HfNb₂WN₂ (P4mm), neutral Hf monovacancy, supercell size: 24 atoms by DFT-r2SCAN => D(E) averaged from about 0.4 eV below to about 0.4 eV above E_F 0.578 states/eV per atom
Ni₆AuIn₄Bi (P-6m2) by r2SCAN+SOC => D(E) averaged from about 0.4 eV below to about 0.4 eV above E_F 0.526 states/eV per atom